Simulation summary

BEEF-vdW predicts that cubic CuIn4ScO8 in F-43m (remark: doubtful: it includes the strain energy of another functional's geometry) has a ΔEf of -1.72 eV per atom.

GFN1-xTB (tight binding) predicts that Ga8P4As3Sb in P3m1 has a lowest ω_opt(Γ) (< 0 if imaginary) of 24.33 cm-1.

In the lab, ZnS (wurtzite, P63mc) shows a density of 4.09 g/cm³ (natural mineral). r2SCAN meta-GGA predicts that rock-salt ZnS in Fm-3m (initial structure: rock salt) has a mass density of 4.985 g/cm³, a ⟨dNN⟩ of 2.532 angstrom, a lattice parameter a of 5.064 angstrom and a min. NN distance for Zn of 2.532 angstrom.

r2SCAN+rVV10 gives Zr3Te2 in I4/mmm (+3% biaxial strain in the (001) plane) a mean density of states in a window of roughly ±0.2 eV centred on EF of 0.466 states/eV per atom.

mBJ gives anti-La2O3-type Mg3N2 (ε_biax = +3% in the (11-20) plane, all other strains zero) an effective mass of electrons of 0.24 m_e.

LDA (VWN) predicts that hexagonal IrCo5 in P-62m (+3.6% [1-100]/[0001] shear strain) has a mean density of states in a window of roughly ±0.2 eV centred on EF of 1.391 states/eV per atom, a spin polarization ratio near the Fermi energy of 4.51 % and a largest single-site spin moment (m_max) of 1.610 μB.

B3PW91 gives trigonal Ge3Cl2Br4 in P-3m1 a calculated lowest direct band-gap energy E_dir of 3.519 eV.

DFT (PBEsol) gives rhombohedral Rh2Ag3 in R-3m (at 4 GPa) a mean density of states in a window of roughly ±0.2 eV centred on EF of 0.888 states/eV per atom.

rev-vdW-DF2 gives downeyite (SeO2) a calculated lowest direct band-gap energy E_dir of 3.622 eV.

r2SCAN meta-GGA predicts that tetragonal V2MnIr9 in P4/mmm (remark: not the ground state) has an elastic constant C13 of 221.5 GPa, an elastic constant C33 of 520.2 GPa, an elastic constant C44 of 248.8 GPa, a largest single-site spin moment (m_max) of 3.664 μB, a Poisson's ratio (Hill) of 0.236 and a polycrystalline longitudinal elastic wave velocity vl of 5.641 km/s.

HSE06 hybrid DFT predicts that triclinic Co9AgCu2 in P-1 (P-1 chemical order, 50% hetero-pairs) has a net magnetic moment μ of 1.43 μB per atom.

PET-OMAD-S (machine-learned potential) gives ZrPtSn2S8 in C2/m a polycrystalline shear modulus in the Voigt-Reuss-Hill approximation of 23.30 GPa, a Young's modulus (Voigt–Reuss–Hill average) of 57.99 GPa, a Poisson's ratio (Hill) of 0.244, a polycrystalline longitudinal elastic wave velocity vl of 3.756 km/s, a transverse elastic wave velocity in the polycrystal of 2.184 km/s and a Debye temperature (elastic) of 257.1 K.

r2SCAN meta-GGA predicts that monoclinic Sc2In2N3F3 in C2 has an onset of the high-absorption region (α ≥ 10/μm) of 3.138 eV, a reflectivity R(λ = 589 nm) of 18.03 %, a refractive index n (λ = 589 nm) of 2.476, an extinction coefficient k at 589 nm of 0.000, a refractive index n (λ = 193 nm) of 1.835 and an extinction coefficient k at 193 nm of 1.292.

DFT (PBEsol) predicts that tetragonal MnFeNi6 in P4/mmm (at 4 GPa) has a net magnetic moment μ of 1.19 μB per atom.

DFT (PBEsol) gives orthorhombic MnPd7 in Cmmm a mean density of states in a window of roughly ±0.2 eV centred on EF of 1.546 states/eV per atom, a spin polarization ratio near the Fermi energy of 9.10 %, a largest single-site spin moment (m_max) of 3.811 μB, a magnetocrystalline anisotropy per atom (positive favours an easy axis over an easy plane) of -0.007 meV/atom, an E_MCA/V (easy axis positive) of -0.075 MJ/m³ and a local orbital moment on the most magnetic species of 0.014 μB.

r2SCAN meta-GGA gives cubic Ta3Ni in Pm-3n (remark: without LO-TO splitting) a highest-frequency Γ mode without LO–TO splitting of 274 cm-1.

DFT (PBEsol) gives monoclinic In2AlGaS4 in C2 a cell volume per atom of 23.2 A^3/atom.

LAK gives tetragonal K2SnBr6 in I4/m an effective mass of electrons of 0.50 m_e.

r2SCAN meta-GGA predicts that rhombohedral KSmO2 in R-3m ([11-20] axis strained uniaxially by +1.5%) has a largest single-site spin moment (m_max) of 4.870 μB.

DFT (PBEsol) predicts that BeZnSn2As4 in I-42m has a cell volume per atom of 23.5 A^3/atom.

TPSS predicts that orthorhombic NbFeIrNi in Pmmm (ε_biax = -4.5% in the (001) plane, all other strains zero) has a calculated E_gap of 0.00 eV.

DFT-LDA predicts that full-Heusler MnRu2Sb has a calculated E_gap of 0.00 eV.

DFT-LDA gives an isolated sheet of HfSn3Se8 (remark: doubtful) an E_vac − EF of 6.00 eV.

r2SCAN meta-GGA gives orthorhombic Co2SbPO6 in Cmcm (remark: not the ground state) a net magnetic moment μ of 0.60 μB per atom.

EAM (force field) gives tetragonal MoPt5Cu4 in P4/mmm (+1% (001) biaxial strain) a cell volume per atom of 13.4 A^3/atom.

r2SCAN meta-GGA predicts that rhombohedral TlGaF6 in R-3 has a bulk elastic modulus of 34 GPa.

As measured, unstrained ZnO (P63mc) has a refractive index of 2.029 (at 589 nm). DD-RSH-CAM gives B3 ZnO (+2.25% [110]/[001] shear strain) (remark: doubtful: differences from other cells or methods may come from unequal k-meshes, smearings or other settings) an onset of the high-absorption region (α ≥ 10/μm) of 3.301 eV, a reflectivity R(λ = 589 nm) of 11.89 % and a refractive index n (λ = 589 nm) of 2.053.

HSE06 hybrid DFT gives tetragonal K2HfBr5I in I4mm a calculated E_gap of 3.69 eV.

r2SCAN meta-GGA predicts that monoclinic HfSnPt2S8 in C2/m (C2/m chemical order, 33% hetero-pairs) has a mass density of 5.976 g/cm³, a ⟨dNN⟩ of 2.433 angstrom, a lattice parameter a of 12.69 angstrom, a cell length b of 7.179 angstrom, a lattice parameter c of 12.18 angstrom and a conventional-cell β of 109.1 °.

DFT (PBEsol) gives rhombohedral TlRhSe2 in R-3m a mean density of states in a window of roughly ±0.2 eV centred on EF of 0.459 states/eV per atom, a ⟨vF⟩ of 3.878 10⁵ m/s, a polycrystalline shear modulus in the Voigt-Reuss-Hill approximation of 20.81 GPa, a Young's modulus (Voigt–Reuss–Hill average) of 56.12 GPa, an elastic constant C11 of 117.0 GPa and an elastic constant C12 of 46.50 GPa.

HSE06+D3 predicts that monoclinic CAsF5N2OSe2 in P2_1/c (same cell size and shape as CAsF5N2OS2) has an effective mass of electrons of 4.28 m_e.

DFT (PBEsol) gives GdOH in R-3m (-1.5% biaxial strain in the (0001) plane) a direction-averaged hole mass mh (harmonic mean) of 0.807 m_e, a largest single-site spin moment (m_max) of 6.775 μB, a strain energy per atom of 5.070 meV/atom and an avg. in-plane stress (+ = tension) of -4.045 GPa.